TaNb14Sn in #123 | r²SCAN | interband ε2 at 3 eV: 19 | interband ε2 at 5 eV: 17
Ba2P7I in #11 | r2SCAN+rVV10 | electric field gradient Vzz at I: -6.20 ×10²¹ V/m² | electric field gradient asymmetry η at the iodine nucleus: 0.28 | abs(CQ) for I: 103 MHz | highest I NQR frequency: 30.5 MHz
InSiTe3 in #12 | HSE06 | theoretical minimum direct energy gap: 1.18 eV | theoretical Eg (with SOC): 0.92 eV | theoretical minimum vertical band gap in the presence of SOC: 1.17 eV
LiTl3V2Cl9 in #12 | r2SCAN+U | energy separation to the next valence band of the same spin: 0.40 eV